Computed values

TPSSh predicts that C8H20AuF6N4P (space group C2/m) (at 1 GPa) has a calculated energy gap of 4.43 eV.

In the lab, KO3I (P1) shows an optical gap of 4.02 eV (single crystal, 298 K, optical absorption edge). HSE06@PBE predicts that monoclinic KO$_{3}$I (space group P2$_{1}$/m, monoclinic) has a calculated energy gap of 4.07 eV.

HSE gives tetragonal Rh$_{2}$PuSi$_{2}$ (space group I4/mmm, tetragonal) ((100) in-plane biaxial strain of +3%, no out-of-plane cell relaxation) (remark: not the ground state) a calculated energy gap of 0.00 eV.

rev-vdW-DF2 gives trigonal ordered PtS$_{1.6}$Se$_{0.4}$ (space group P-3m1, trigonal) (at 0.5 GPa) a calculated energy gap of 0.00 eV.

SOGGA11-X gives rhombohedral Ba$_{3}$Te$_{2}$O$_{9}$ (space group R-3m, rhombohedral) a calculated energy gap of 3.49 eV.

r2SCAN0 predicts that orthorhombic CN$_{6}$O (space group Pnma, orthorhombic) ((001) in-plane biaxial strain of +2.25%, no out-of-plane cell relaxation) has a calculated energy gap of 5.88 eV.

HSE gives tetragonal Cu$_{2}$MoTaTi$_{2}$ (space group P4mm, tetragonal) a calculated energy gap of 0.00 eV.

HSE predicts that trigonal LuYN$_{2}$ (space group P-3m1, trigonal) has a calculated energy gap of 1.00 eV.

HSE gives monoclinic Ag$_{4}$SeF$_{2}$ (space group P2$_{1}$/m, monoclinic) (remark: doubtful) a calculated energy gap of 0.41 eV.

mBEEF gives rhombohedral ordered AlP$_{0.5}$As$_{0.5}$ (space group R3m, rhombohedral) (biaxially strained by -1.6% in the (10-10) plane) a calculated energy gap of 1.79 eV.

r²SCAN gives monoclinic Zn$_{2}$MgCa$_{3}$N$_{2}$Sb$_{2}$ (space group Pm, monoclinic) a calculated energy gap of 0.19 eV.

HSE predicts that tetragonal Ac$_{2}$ZnO$_{4}$ (space group I4/mmm, tetragonal) (biaxially strained by +0.5% in the (001) plane) has a calculated energy gap of 2.49 eV.

optPBE-vdW gives Pb4STe3 (space group P4/mmm) (+1% uniaxial strain along [001]) a calculated energy gap of 0.36 eV.

HSE06+D3(BJ) predicts that CuC4P3 (space group Ima2) has a calculated energy gap of 0.00 eV.

GW (G0W0 from HSE06) gives monoclinic AlCdAgTe$_{3}$ (space group Cm, monoclinic) ((001) in-plane biaxial strain of +1.6%, no out-of-plane cell relaxation) a calculated energy gap of 1.53 eV.

HSE predicts that orthorhombic LaSr$_{3}$Se$_{4}$ (space group Cmmm, orthorhombic) has a calculated energy gap of 0.00 eV.